{"compound": "hydroxylated (-111) surface of monoclinic ZrO2 with 4.5 bridging OH groups per nm²", "system": "surface Zr atom (bonded to 8 O; 1.9 Å below the adsorbate-free surface's top heavy atom) beside reacted SiH2Cl2 (split into SiH2 (on O) and 2 × Cl (on Zr)), coverage 0.75 per nm²", "method": "r2SCAN+rVV10", "remark": "other products may be lower", "shortest Zr–O bond length [Å]": 2.06, "longest Zr-O bond distance [Å]": 2.40}